Q: What does PBEsol give for TaGa3 (I4/mmm)?
A: The lattice constant a is 3.792 Å, the lattice constant c is 8.658 Å, the density is 10.41 g/cm³, the mean distance to the nearest neighbour is 2.681 Å and the shortest distance between two atoms is 2.681 Å.
Experimentally, it has a = 3.796, c = 8.704 Å (D022).

Q: What does r²SCAN give for GeSi₃O₈ (#12)?
A: The theoretical band gap is 4.54 eV.